With HSE06 on r2SCAN geometries, we obtain for a Ga atom (bonded to 4 O; 2.78 Å from the defect) at interstitial H (charge -1; as H on metal; nearest metals Zn at 1.7 Å, In at 1.8 Å, Ga at 2.8 Å, In at 3.3 Å and In at 3.4 Å) in amorphous In-Ga-Zn oxide (In:Ga:Zn = 4:1:1) (remark: such values missed their lab check; a learned potential made the glass; usually not the lowest form at this charge) a C_Q(⁷¹Ga) of 11.1 MHz.
Calculations on Fe on Ga's site next to Si on Ga's site in wurtzite GaN (space group P63mc) (charge 0, C1 symmetry, local vibrational mode: the highest of 8, mainly a stretch of N-Si) with r2SCAN yield a fraction of the mode's kinetic energy on one N atom 1.74 Å from the defect Si atom of 0.68, a fraction of the mode's kinetic energy localized on the defect's Si atom of 0.25 and a vibration angle of the defect's Si atom with respect to the c-axis of 70 deg.
With r2SCAN, we obtain for N(O) in monoclinic ZrO2 (space group P21/c) (3-fold Zr-coordinated O site, mean distance 2.09 Å, total magnetic moment 0 μB for q = +3 and 1 μB for q = +2, metastable configuration for q = +3) (remark: one charge is never the lowest (negative U); a lower electronic state was found; such energies were too low in their lab check) a vertical optical emission energy, conduction band to defect, charge +3 before capture of 2.96 eV.
Calculations on C on O's site with added H near the interface of amorphous SiO2 on β-Ga2O3(-201) (β-Ga2O3, d = 3.2 Å from interface 1) with HISS (remark: one site in one model; a metastable level in HSE06; includes a wider rearrangement of the stack; the same calculation in HSE06 missed its lab check) yield a (+4/+3) CTL referenced to the VBM of β-Ga2O3 of 1.82 eV and a (+3/+2) CTL referenced to the VBM of β-Ga2O3 of 4.29 eV.
With r2SCAN+rVV10, we obtain for the removal of one surface atom as ZrF4(g) on F-covered ZrN(100) at a coverage of 14.3 F atoms/nm², starting from the clean surface (0.84 nm² surface cell) (remark: not checked against measurements; a rebuilt layer, which a real surface needn't reach; an upper bound; the slab may be too thin) an energy of removal at the most favourable site found, using surface ligands where any are needed of 3.83 eV.
With rev-vdW-DF2, we obtain for a 4-atom niobium nucleus on the clean MgO(100) surface (unreacted with the surface) (remark: the same calculation in r2SCAN+rVV10 missed its lab check) an energy change on going from the flat-lying to the heaped or upright form of 1.27 eV.
With r2SCAN ΔSCF on r2SCAN+rVV10 geometries, we obtain for a surface Hf atom (bonded to 5 O, and to Cl of the adsorbate; 0.8 Å below the adsorbate-free surface's top heavy atom) beside the adsorbed product of the step TiCl3* → TiCl2* + Cl* (earlier: TiCl4 dissociates at its bond to Cl) on bare monoclinic HfO2(-111) (coverage 0.76 per nm²) (remark: its lab check passed, but had no case like this; its calibration, in a metal, may not carry over; the product may have lower forms; less sure for a transition metal in a compound) a binding energy Eb of the hafnium 4f7/2 level with respect to the vacuum level of the surface without adsorbates (calibrated to one measured line) of 21.60 eV.
Calculations on bond scission in adsorbed C2H6 to give 2 CH3* on W(110) with optB88-vdW//rev-vdW-DF2 (remark: the same calculation in rev-vdW-DF2 missed its lab check; only an estimate, as no saddle converged) yield a barrier height from the adsorbed reactant to the transition state of 1.54 eV and an ETS relative to the gas-phase reactant of 1.25 eV.